- Zr2PtNi [Amm2, no. 38]: DFT-r2SCAN E_form -0.83 eV/atom
- BeCu2GeS4 [I-4, no. 82]: DFT-r2SCAN E_form -0.63 eV/atom
- CdGa4Sb4S [R3m, no. 160]: DFT-PBEsol E_form -0.21 eV/atom
- Hf4InC2Sb [P-6m2]: DFT-HSE06 (remark: doubtful: it includes the strain energy of another functional's geometry) E_form -0.86 eV/atom
- Ti3Ru2NiGa2Al [Amm2]: SevenNet-0 (machine-learned potential) E_form -0.65 eV/atom
- Ca3Cd2Ge4 [C2/m, no. 12]: SevenNet-0 (machine-learned potential) E_form -0.48 eV/atom
- FePb2C6P6 [P-3, no. 147]: DFT-r2SCAN (remark: doubtful: it includes the strain energy of another functional's geometry) E_form 0.99 eV/atom
- Mo3S5Se [R3, no. 146]: r²SCAN+rVV10 E_form -0.82 eV/atom
- AlGa2N3 [P-3m1, no. 164]: optB88-vdW (remark: doubtful: it includes the strain energy of another functional's geometry) E_form -0.48 eV/atom
- InGa3B4Se8 [P3m1, no. 156]: rev-vdW-DF2 E_form -0.11 eV/atom
- CrFe2Pd [Fm-3m, no. 225]: RPA@PBEsol (remark: not the ground state; doubtful: it includes the strain energy of another functional's geometry) E_form 0.16 eV/atom
- Ga2Al2BAs5 [R3m]: DFT-r2SCAN E_form -0.32 eV/atom
- Ni2AuAgIn2 [Amm2, no. 38]: BEEF-vdW (remark: doubtful: it includes the strain energy of another functional's geometry) E_form -0.04 eV/atom
- FrRb2VTe4 [I-42m, no. 121]: DFT-HSE06 E_form -0.82 eV/atom
- AuPd4In [Cmmm, no. 65]: PET-OMat-S (machine-learned potential) E_form -0.31 eV/atom
- Ag3ZrF7 [R3m, no. 160]: BEEF-vdW (remark: doubtful: it includes the strain energy of another functional's geometry) E_form -2.35 eV/atom
- Ca8Zn6AlCd [Cmmm]: DFT-r2SCAN E_form -0.24 eV/atom
- Pb2Hg2SeTe3 [P-4m2, no. 115]: DFT-PBEsol E_form -0.09 eV/atom
- Ti3Si4Ge2 [C2, no. 5]: PET-OMAD-S (machine-learned potential) E_form -0.59 eV/atom
- Ba2MgHgAs4 [I-4m2, no. 119]: DFT-HSE06 (remark: doubtful: it includes the strain energy of another functional's geometry) E_form -0.79 eV/atom
- CaAg2SnS4 [I-42m, no. 121]: DFT-PBEsol E_form -0.69 eV/atom
- Ca3La6BC2Pb3 [C2/m, no. 12]: optB88-vdW (remark: doubtful: it includes the strain energy of another functional's geometry) E_form -0.44 eV/atom
- MgZn3Hf4N8 [C2]: MACE-MPA-0 (machine-learned potential) E_form -1.05 eV/atom
- Mn2AlPt [P4/mmm, no. 123]: LAK (remark: not the ground state) E_form -0.61 eV/atom